Simulation summary

When Mo(CO)6 adsorbed on a full inhibitor layer of trimethoxy(propyl)silane (bound by Si(nPr)(OMe)3 + H* → SiC5H13O2* + CH4O; 2.8 per nm²) on amorphous SiO2 with 4.1×10¹⁴ OH/cm² (cell footprint 1.45 nm²) is calculated with transition-state theory on r²SCAN+rVV10 (remark: not checked against measurements; one patch of a glass that a learned potential made; the slab has a lower form; with estimated vibrations), the E_a(molecular desorption, 250 °C) in the Arrhenius rate law is 0.36 eV, the log10 of the pre-exponential for desorption of the adsorbed molecule without reaction, in s⁻¹, at 250 °C is 16.4, the lg(k_des/s⁻¹), molecular desorption, T = 150 °C is 12.1 and the lg(k_des/s⁻¹), molecular desorption, T = 250 °C is 13.0.
When tetragonal (P42/nmc) Hf0.5Zr0.5O2 doped with Ge on 6.25% of the cation sites, plus uncompensated vacancies on 1.56% of the O sites (stress-free, Hf15Zr15Ge2O63 SQS supercell, one configuration) is calculated with HSE06 (remark: not checked against measurements; the tetragonal cell is distorted, and is tetragonal only on average), the min(a_pc, b_pc, c_pc) is 5.072 Å, the length of the middle pseudocubic axis is 5.085 Å and the max(a_pc, b_pc, c_pc) is 5.199 Å.
We ran transition-state theory on RPBE with PBEsol's prefactor on an isolated Cu adatom at an Ru-alloyed A-type step edge on Cu(111) (Ru in alternate edge sites) (remark: the same calculation in r2SCAN+rVV10 missed its lab check on barriers; the added element's arrangement is assumed) and found that its hopping rate per path along the step edge, at its foot, at 25 °C is 1e+06 s⁻¹, its hopping rate per path along the step edge, at its foot, at 100 °C is 2.2e+07 s⁻¹, its hopping rate per path along the step edge, at its foot, at 250 °C is 7.1e+08 s⁻¹ and its hopping rate per path along the step edge, at its foot, at 400 °C is 4.9e+09 s⁻¹.
When H at an interstitial site in a stack of orthorhombic Hf0.5Zr0.5O2 between two W(001) contacts (interface 2, 1.5 Å from the electrode's surface plane, 7.5×10¹³ /cm²) is calculated with HSE06 (remark: one site in one model), the Bader electron transfer from the defect to the electrode is -0.39 and the charge state of the H atom by Bader charge partitioning is -0.59 e.
We ran ωB97M-V//PBE0-D3(BJ) in PySCF on the gas-phase reaction Cu(NEtMe) → Cu(NHMe) + C2H4 (remark: not checked against measurements; the program warned about an electronic state) and found that its ΔH‡_298K for a single step is 230.6 kJ mol⁻¹.
When SrSnO3 crystallized in a perovskite lattice ((001)-oriented film under +2% biaxial strain, Pnma phase) is calculated with PBEsol (remark: not checked against measurements), the lowest zone-centre optical mode frequency (20-atom cell, LO–TO splitting neglected) is 86 1/cm and the highest long-wavelength optical phonon frequency (20-atom cell, no longitudinal-transverse splitting) is 688 1/cm.
We ran r²SCAN+rVV10 on orthorhombic antipolar ZrO2 (space group No. 61, Pbca) containing yttrium on 6.25% of its cation sites and charge-balancing oxygen vacancies on 1.56% of its O sites (on a (111) polar-phase template at +3% epitaxial strain, in its own energetically favored orientation, one Zr30Y2O63 quasirandom configuration) and found that its effective CN of Y is 6.4, its mean bond length at Y sites is 2.292 Å, its effective CN of Zr is 6.6, its mean bond length at Zr sites is 2.162 Å, its effective CN of O is 3.4 and its mean bond length at O sites is 2.167 Å.
We ran harmonic transition-state theory on rev-vdW-DF2 on NH_ads → H_ads + N_ads on TaSi2(10-12), Si-terminated (remark: this method missed its lab check on barriers; the surface itself rearranges) and found that its log10 of the rate constant of the forward reaction in s⁻¹ at 200 °C is -0.7, its log10 of the rate constant of the forward reaction in s⁻¹ at 300 °C is 1.7, its log10 of the rate constant of the forward reaction in s⁻¹ at 400 °C is 3.4 and its log₁₀(k_−1/s⁻¹), reverse step, per site with θ = 1 for each reacting adsorbate, T = 300 °C is 2.6.
We ran r²SCAN with half a core hole on an O atom (neighbours In at 2.16 Å (which has 5 O), Zn at 2.18 Å (4 O), In at 2.24 Å (5 O), In at 2.26 Å (6 O)) in underdense amorphous InGaZnO4 of density 4.75 g/cm³ (quench 1, defect-free, rearranged to lower energy, 1 eV broadening, energies calibrated to expt. ZnO peak) (remark: not checked against measurements; a learned potential made the glass) and found that its maximum cross-section σ_max of the 1st of 3 O K-edge absorption peaks is 0.98 Mb, its σ_peak (O K-edge, 2nd of 3 peaks) is 1.18 Mb and its absolute height of the 3rd of 3 oxygen K-edge absorption peaks is 0.45 Mb.
We ran rev-vdW-DF2 on C substituting for one Ru atom at a depth of 2.1 Å in Ru(0001) (optimized geometry has C off its nominal site) and found that its height h of C above the top atoms of the bare surface is -0.97 Å, its C offset from the lattice site is 1.76 Å, its distance from the carbon atom to its nearest ruthenium neighbor is 1.93 Å, its net Bader charge of C is -0.65 e and its maximum host-atom displacement is 0.16 Å.
When SiH3SiH2 on Si-terminated NbSi2(10-12) is calculated with r²SCAN+rVV10//rev-vdW-DF2 (remark: the same calculation in rev-vdW-DF2 missed its lab check; some starts fell apart, so it may be short-lived), the formation energy relative to SiH4(g) and H2(g) is -1.53 eV.
When dissociative electron capture by RuF to give Ru + F⁻ in the gas phase is calculated with ωB97M-V//ωB97X-D3(BJ) (remark: not checked against measurements; includes a large, rough spin-orbit shift; an atom's spin-orbit lowering may be too small), the thermodynamic energy threshold E_thr at 0 K is 1.22 eV.